Calculated properties

amorphous InGaZnO₄ with a low mass density of 4.75 g cm⁻³, O atom (bonded to 2 In and 1 Zn; 3.50 Å from the defect) at interstitial H (charge -1; as a hydroxyl; nearest metals Zn at 2.4 Å, In at 2.6 Å, In at 2.6 Å, In at 2.9 Å and Zn at 3.2 Å) / LAK on r²SCAN geometries (remark: such values missed their lab check; a learned potential made the glass; it may ionize in a larger cell; metals trap two of the electrons, and in HSE06 such forms are almost never as stable as charge +1) / ¹⁷O quadrupole coupling constant (C_Q) 3.25 MHz